| Compound | Symmetry | Functional | Remark | Result |
|---|---|---|---|---|
| Li3FeV4O12 | C2 | r2SCAN+U | - | ΔEf -2.33 eV atom⁻¹ |
| ZnCrP2O7 | P21/c | r2SCAN+U | - | calculated band gap Eg 2.18 eV |
| Ti5Al2Sn | I4/mmm | DFT-r2SCAN | the magnetic order is undecided | largest atomic magnetic moment 0.37 Bohr magnetons; μ0M 0.00 T; modulus of the electron spin polarization P(EF) 0.00 %; magnetic energy difference ΔE = E_other − EFM (lowest-energy other order) -3 meV per magnetic atom |
| scheelite zirconium germanate | - | harmonic phonons in HSE06 (as a correction to r2SCAN's) | - | HSE06 mean phonon frequency ⟨ω⟩ 419.8 cm⁻¹; HSE06 zero-point energy 78.1 meV/atom; HSE06 frequency of the lowest cell-doubling zone-boundary mode (imaginary modes shown as negative) 93 cm⁻¹; phonon ω_max (HSE06) 844 cm⁻¹ |